Simulation summary

formula & symmetry & method & remark & net magnetization [μB/atom] \\
\hline
SrMn2P2 & I4/mmm & r²SCAN & - & 0.0 \\
mu-Ta$_6$Co$_7$ & - & r²SCAN & - & 0.0 \\
monoclinic Ga$_2$Se$_5$ & C2/m & rev-vdW-DF2 & - & 0.0 \\
Hf4SbN3 & P63/mmc & r²SCAN & - & 0.0 \\
Zr$_3$AlC$_2$ MAX phase & - & r²SCAN & - & 0.0 \\
K3Ta3O6(BO3)2 & P-62m & r²SCANh & - & 0.0 \\
monoclinic SnGe$_2$O$_6$ & C2/c & r²SCAN+rVV10 & - & 0.0 \\
ScPtAl & Pnma & r²SCAN & - & 0.0 \\
monoclinic CaMg$_2$Ga$_2$N$_4$ & Cm & r²SCANh & - & 0.0 \\
orthorhombic ZrSnTe$_4$ & Cmc2$_1$ & HSEsol & - & 0.0 \\
TlScCr2O8 & C2/m & r²SCAN+U & - & 0.0 \\
orthorhombic germanium(II) sulfide (GeS) & Cmcm & r²SCAN+rVV10 & - & 0.0 \\
tetragonal Sc$_2$ZrN$_3$ & I4/mmm & r²SCAN & - & 0.0 \\
trirutile-type nickel(II) antimonate & - & r²SCAN & - & 0.0 \\
tetragonal CaCdSn$_2$As$_4$ & I$\bar{4}$ & r²SCAN+rVV10 & - & 0.0 \\
CrP2O7 & P-1 & r²SCAN+U & - & 0.2 \\
orthorhombic cadmium orthosilicate (Cd$_2$SiO$_4$) & Pnma & HSE & - & 0.0 \\
Hf2Ti2C3 & R-3m & GGA-PBEsol & - & 0.0 \\
carbon dioxide-III & - & rev-vdW-DF2 & - & 0.0 \\
HfZr2N4 & Cmcm & r²SCAN+rVV10 & - & 0.0 \\
Mo$_2$Co$_3$Si Laves phase & - & r²SCAN+rVV10 & the magnetic order is undecided & 0.1 \\
orthorhombic CuSbAs$_2$ & Pmn2$_1$ & r²SCAN & - & 0.0 \\
rhombohedral ordered In$_{0.5}$Ga$_{1.5}$O$_3$ & R3 & r²SCAN & - & 0.0 \\
tetragonal KPb$_4$S$_5$ & I4/m & r²SCAN+rVV10 & - & 0.0 \\
K3NaW2O8 & C2/c & HSE & - & 0.0 \\
triclinic Ca$_3$Al$_3$N$_5$ & P$\bar{1}$ & HSE & - & 0.0 \\
C-type aluminium metaphosphate & Cc & r²SCAN & - & 0.0 \\
monoclinic Sc$_4$ZrN$_4$ & Cm & r²SCAN & - & 0.0 \\
orthorhombic La$_3$AlTe$_6$ & Cmc2$_1$ & r²SCAN & - & 0.0 \\
rhombohedral Y$_4$Ag$_3$In & R$\bar{3}$m & r²SCAN & - & 0.0 \\
orthorhombic HfZnAl$_2$ & Cmcm & r²SCAN & - & 0.0 \\
orthorhombic ZrTi$_2$Ni & Cmcm & r²SCAN & - & 0.0 \\